- Na2LaYTe3S (Pm): optB88-vdW (remark: doubtful: it includes the strain energy of another functional's geometry) ΔH<sub>mix</sub> relative to Na<sub>2</sub>LaYS<sub>4</sub> (P2/m) and Na<sub>2</sub>LaYTe<sub>4</sub> (P2/m) 36.15 meV/atom